Simulation summary

HSE06-D3(BJ)//r²SCAN+rVV10 with a ωB97M-V cluster correction gives the reaction SiH4(g) → SiH3* + H* (dissociative adsorption) at the two atoms of the upper terrace's last dimer (bare Si and bare Si) on otherwise H-covered Si(001)-2×1 with rebonded SB steps (4.73 nm² cell) (remark: not checked against measurements) an adsorption energy before reaction (negative if bound) of -0.31 eV and a reaction energy (from the separated reactants to the product) of -2.33 eV.
r²SCAN+rVV10 predicts that the etch step (*O)3Si(CF3) + HF(g) → (*O)3SiF + CHF3(g) (HF replacing CF3) on α-cristobalite SiO2(101) with 4.9 single silanols per nm² (1.63 nm² cell) (remark: not checked against measurements) has an adsorption energy before reaction (negative if bound) of -0.67 eV, a reaction energy (from the separated reactants to the separated products) of -1.82 eV, a reaction energy (from the separated reactants to the adsorbed products, before desorption) of -2.12 eV and a desorption energy of the gaseous product of 0.31 eV.
r²SCAN+rVV10 predicts that the etch step (*Ge)2(*SiH)GeF + HF(g) → (*Ge)(*SiH)GeF2 + *GeH (HF breaking the Ge-Ge back bond) on Si0.5Ge0.5(100)-(2×1), with one H on each dimer atom (1.22 nm² cell) (remark: not checked against measurements; one random arrangement of the alloy) has an adsorption energy before reaction (negative if bound) of -0.55 eV and a reaction energy (from the separated reactants to the product) of -0.07 eV.